hexagonal 4H-SiC with Al at a doping level of 10^18.9 cm⁻³ (growth conditions: 1800 °C, anion share 0.8) was studied in our DFT code (r²SCAN), where its log10 of the hole concentration in cm⁻³ equals 18.16, its log10 of the compensating charge concentration in cm⁻³ equals 12.75 and its supersaturation of the dopant equals -1.07 eV.
WS$_2$ containing 10^18.35 Ta atoms/cm³, grown at 700 °C and anion richness 0.1 (0 = anion-poor, 1 = anion-rich) was studied in VASP (PBEsol), where its log10 of the hole concentration in cm⁻³ equals 17.82, its acceptor energy level equals 0.110 eV, its log₁₀ of the solubility C$_{sol}$ in cm⁻³ equals 20.75 and its supersaturation of the dopant equals -1.07 eV.
Within our DFT code (r²SCAN), 650 °C-grown Ge with 10^19.95/cm³ Ga doping is found to have a log10 of the hole concentration in cm⁻³ of 19.95, an acceptor energy level of 0.00847 eV and a supersaturation of the dopant of -0.549 eV.
MoS$_2$ containing 10^15.7 Ta atoms/cm³, grown at 400 °C and anion richness 1 (0 = anion-poor, 1 = anion-rich) was studied in VASP (PBEsol with hybrid band edges), where its log10 of the hole concentration in cm⁻³ equals 15.46, its log₁₀ of the solubility C$_{sol}$ in cm⁻³ equals 19.25 and its supersaturation of the dopant equals -0.809 eV.
SnS containing 10^18.41 Na atoms/cm³, grown at 300 °C and anion richness 1 (0 = anion-poor, 1 = anion-rich) was studied in VASP (PBEsol with hybrid band edges), where its log10 of the hole concentration in cm⁻³ equals 18.52, its acceptor energy level equals 0.00140 eV and its supersaturation of the dopant equals -0.302 eV.
a crystal of SnSe grown under hydrogen at 10^−3 bar, anion share 1 and a temperature of 400 °C, with sodium doping of 10^19.8 per cm³ was studied in VASP (PBEsol with hybrid band edges), where its log10 of the hole concentration in cm⁻³ equals 19.80, its acceptor energy level equals 0.00163 eV, its log10 of the compensating charge concentration in cm⁻³ equals 15.27 and its supersaturation of the dopant equals 0.00548 eV.
Within our DFT code (r²SCAN), ZnTe containing 10^19.42 P atoms/cm³, grown at 1000 °C and anion richness 0.3 (0 = anion-poor, 1 = anion-rich) is found to have a log10 of the hole concentration in cm⁻³ of 19.42, an acceptor energy level of 0.0447 eV, a log10 of the compensating charge concentration in cm⁻³ of 14 and a supersaturation of the dopant of -0.521 eV.
Within HSE (33% exact exchange) defect energies in mass action, GaAs grown in a hydrogen ambient (10^−1 bar, 720 °C, anion share 0.5) with Zn at a doping level of 10^17.85 cm⁻³ and given a post-growth anneal at 400 °C is found to have a log10 of the hole concentration in cm⁻³ of 17.78 and a supersaturation of the dopant of -0.776 eV.